Simulation summary

| Crystal | System | Theory | Remark | E_B(C 1s) − E_B(C 1s of C bonded to 3 H and one N in SiMe3(NMe2) gas) [eV] |
|---|---|---|---|---|
| α-cristobalite SiO2(101) with 4.9 single silanols per nm² | C atom (in a molecule with no bond to the surface; bonded to 3 H and N; one of 2 alike) of intact adsorbed SiMe3(NMe2), coverage 0.61 per nm² | HSE06 ΔSCF on r2SCAN+rVV10 geometries | not checked against measurements | 0.05 |